DFT results

With PBEsol + Landauer transport, we obtain for N at the Σ17 (530)[001] symmetric tilt grain boundary in bcc W (interstitial, 1.14 solute atoms per nm²) (remark: the same calculation in r2SCAN missed its lab check on pure metals' clean boundaries; may not be converged) a ΔRA relative to the clean boundary of -0.010 fΩ m², an areal resistance of 1.39 fΩ m², an electron reflection coefficient R (mean) of 56.2 % and an area-normalized Landauer conductance of 0.4038 ×10¹⁵ S/m².
With r2SCAN + Landauer transport, we obtain for Cl solute at the fcc Ir Σ5 (001) twist boundary (dopant on Ir site, 1.35 dopant atoms/nm²) (remark: this method missed its lab check on pure metals' clean boundaries; may not be converged) a ΔRA relative to the clean boundary of 0.063 fΩ m², an areal resistance of 0.667 fΩ m², an electron reflection coefficient R (mean) of 57.5 % and an area-normalized Landauer conductance of 0.8620 ×10¹⁵ S/m².
With PBEsol + Landauer transport, we obtain for Si at the Σ5 (001) twist grain boundary in fcc Cu (substituting for Cu, 3.13 solute atoms per nm²) (remark: the same calculation in r2SCAN missed its lab check on pure metals' clean boundaries; the solute changed the boundary's structure; may not be converged) a ΔRA relative to the clean boundary of 0.13 fΩ m², an areal resistance of 0.290 fΩ m², an electron reflection coefficient R (mean) of 24.4 % and an area-normalized Landauer conductance of 0.8395 ×10¹⁵ S/m².